Calculated properties

compound & space group & system & method & remark & result \\
\hline
BaRh2In & P63/mmc & (10-10) surface, 12.0 Å film & DFT (PBEsol) & - & density of states within about 0.2 eV of the Fermi level 0.704 states/eV per atom \\
Al2GaCr & #139 & - & r2SCAN meta-GGA & - & lattice constant a 3.791 Å; lattice constant c 8.142 Å \\
Al2InN3 & #8 & - & DFT (PBEsol) & - & mean distance from In to its 4 nearest neighbours 2.106 Å \\
In2Co (100) & #70 & 7.7 Å thick film & DFT (PBEsol) & - & density of states within about 0.2 eV of the Fermi level 0.798 states/eV per atom; largest spin moment on one atom 1.215 μB \\
Mo2SeTe3 & Pm & - & SG4 & - & density of states within about 0.2 eV of the Fermi level 0.317 states/eV per atom \\
RbKPt2O4 & Amm2 & (010) surface, 7.1 Å film & DFT-LDA & - & computed band gap 0.00 eV \\
Ni4Fe3Mn & #10 & neutral V_Mn, 32-site supercell & r2SCAN meta-GGA & - & density of states within about 0.4 eV of the Fermi level 0.631 states/eV per atom; spin polarisation near the Fermi level -53.69 %; net spin moment of the cell 54.31 μB; largest spin moment on one atom 3.585 μB \\
Sn3TaS4Se4 & #10 & I_Se (next to 3 Sn), site fraction 1/8 & SevenNet-l3i5 (machine-learned potential) & doubtful: it includes the strain energy of another functional's geometry & substitution energy -0.06 eV \\